formula & system & theory & remark & result \\
\hline
clean ($\bar{1}$11) face of HfO$_{2}$ in the monoclinic phase & C atom (bonded to 3 H and N; C-N 1.45 Å; one of 7 alike) of intact adsorbed Hf(NMe2)4, adsorption density 0.76 nm⁻² & PBEsol ΔSCF on r2SCAN+rVV10 geometries & not checked against measurements & core-level C 1s binding-energy shift (relative to C bonded to 3 H and N in gaseous Hf(NMe2)4) -0.35 eV \\
am-SiO$_{2}$ with a surface OH concentration of 4.1 per nm² & C atom (in a molecule with no bond to the surface; bonded to 2 H and 2 C) of intact adsorbed (2,4-dimethylpentadienyl)(ethylcyclopentadienyl)ruthenium, adsorption density 0.69 nm⁻² & HSE06 ΔSCF on r2SCAN+rVV10 geometries & not checked against measurements; one small patch, and a learned potential made the glass; the surface is metastable, as it has a lower form & core-level C 1s binding-energy shift (relative to C bonded to 2 H and 2 C in gaseous Ru(EtCp)(dmpd)) -0.33 eV \\